Calculated properties

Compound & Space group & Case & Functional & Remark & Result \\
\hline
interstitial N in the subsurface of Si-terminated IrSi(011) & - & axes b < a < c, weakest-bound atom of a 5.1 N atoms/nm² adlayer (4 per cell), rest left on the surface, most stable site 2.15–4.3 Å below the surface & BEEF-vdW on rescaled rev-vdW-DF2 geometries & the same calculation in rev-vdW-DF2 missed its lab check on pure metals; the layer reconstructs the surface, and other reconstructions may be lower; a whole plane shifted sideways, so it may depend on the slab's size; reference state: metastable, as a structure with two adatoms bonded lies lower & ΔE relative to on-surface N 1.00 eV \\
zinc-blende carborundum & - & Y$_{Si}$ defect, charge state +1, 2 unpaired electrons, free-carrier scattering neglected, defect concentration 1 × 10²⁰ cm⁻³ & PBEsol (partly with r²SCAN force constants) + T-matrix and Boltzmann transport & the same calculation in r2SCAN missed its lab check on dopants that give free carriers; the defect's scattering is probably a little low; leaves out scattering by the defect's spin or reorientation; may not be converged in the phonon mesh; from a small supercell, whose images affect the defect strongly & LTC at 300 K with a 20 nm boundary MFP 28.3 W/m-K; LTC at 300 K with a 100 nm boundary MFP 58.5 W/m-K; LTC at 300 K with a 1000 nm boundary MFP 86.9 W/m-K \\
TiI4 adsorbed on Al-terminated γ-TiAl(110) precovered with 3.7 CH3CH(CH2)CH3 per nm² & - & periodic surface cell of 1.37 square nanometres & optB88-vdW//rev-vdW-DF2 & the same calculation in rev-vdW-DF2 missed its lab check on clean surfaces; the surface itself rearranges; an adsorbed state may be short-lived; may include a further rebuilding of the surface & energy of adsorption (negative = exothermic) -0.98 eV \\
Cu-on-Cu(111) thermal ALD (pulse sequence: Cu(acac)2, CH$_3$CH$_2$I, H$_2$) & - & doses: 10 Pa for 2 s then 100 Pa for 10 s then 100 Pa for 10 s, with 5 s purges, acac: acetylacetonate & a mean-field microkinetic model on optB88-vdW//rev-vdW-DF2 (worse than guessing on published processes) & this model missed its lab check; the precursor already loosens a ligand as it lands; the model has no sink for the precursor's carbon, so any that stays limits growth; no growth of Cu; that may be false, as this functional puts deposition too far uphill & net areal density of Cu atoms added per cycle at 100 °C 0.066 atoms/nm² \\
reaction HfH(NH2)CpCl2* → HfH(NH2)CpCl* + Cl* on Hf/N-terminated HfN(100) & - & - & rev-vdW-DF2 & - & Hf–Cl distance in the transition state, breaking bond 3.30 Å; ν‡ (magnitude of the imaginary frequency, fixed slab) 65 cm-1; net Bader charge on the adsorbate in the activated complex -1.11 e; zero-point energy correction to the forward activation energy -0.01 eV \\
titanium monocarbide & Fm$\bar{3}$m, no. 225 & vacancy-assisted Rh migration, Ti-site substitutional–vacancy pair, vacancy also on the Ti site & r²SCAN & not checked against measurements & vacancy–solute binding energy, positive for attraction 0.87 eV \\
O3 adsorbed on bare Ag(111) & - & coverage 0.87 per nm², intact & r²SCAN+rVV10 & this method missed its lab check & adsorption energy, defined as E(adsorbate/surface) − E(surface) − E(free adsorbate) -2.14 eV \\
rutile GeO2 (P42/mnm) with Ti on 2.08% of the Ge sites (7.5×10²⁰ cm⁻³) & - & periodic array of neutral dopants, at the undoped r2SCAN lattice, no spin-orbit coupling & LAK on r²SCAN geometries & not checked against measurements & computed mean energy of the Ti d level in the gap (above the valence band edge) 2.90 eV; computed bottom of the Ti d level in the gap (above the valence band edge) 2.90 eV; computed top of the Ti d level in the gap (above the valence band edge) 2.90 eV; filling of the Ti d level in the gap 0.0 %; share on Ti of the Ti d level in the gap 86 % \\
fluorinated monoclinic HfO$_2$($\bar{1}$11) surface (18.3 F/nm²) & - & N atom (bonded to H, N and C) of intact adsorbed benzotriazole, at a coverage of 0.76/nm² & r²SCAN+rVV10 & the surface is metastable, as it has a lower form; a bond of the surface opens & N–H bond length 1.01 Å; bonded N–N distance 1.32 Å; N–C bond length 1.36 Å; z coordinate relative to the highest non-hydrogen atom of the slab without adsorbate 0.9 Å \\
InP(110) surface carrying 8.2 adsorbed oxygen atoms per nm², with no adsorbates beforehand & - & removal of one surface atom as PO(g), in-plane supercell area: 1.47 nm2 & rev-vdW-DF2//r²SCAN+rVV10 & not checked against measurements; a rebuilt layer, which a real surface needn't reach; an upper bound & ΔE$_{removal}$ at the most favorable site found, with any ligands drawn from the surface 4.35 eV \\
zinc telluride & - & Sn$_{Zn}$ defect, charge state 0, optimized geometry with off-center Sn, similar to an interstitial-vacancy complex & r²SCAN + T-matrix & not checked against measurements & lowest resonant phonon-scattering frequency, sharp or broad, from the scattering phase shifts 1.3 THz \\
Zr on Ti's site in amorphous Ti35Al15N50 & - & mean over sites & r²SCAN & not checked against measurements; a learned potential made the glass & E$_{sub}$ (vs. bulk Zr and bulk Ti) -0.01 eV \\